DFT results

When AsB7P2Sb4 in R3m is calculated with DFT-PBEsol, the volume is 15 Å³ per atom. When Co4Ga3Ni in P4/mmm is calculated with DFT-PBEsol, the mass density is 9.315 g/cm3, the average nearest-neighbor distance ⟨dNN⟩ is 2.430 Å, the a-axis lattice constant is 2.849 Å, the c lattice constant is 11.06 Å and the ⟨d⟩ from the Ni site to its 8 NNs is 2.400 Å.